Computed values

formula  symmetry  case  method  remark  formation energy [eV]
FeSb2O6  No. 136  neutral Fe vacancy defect, 36-atom host supercell, chemical potentials taken from the elemental phases  optPBE-vdW  doubtful: it includes the strain energy of another functional's geometry  3.0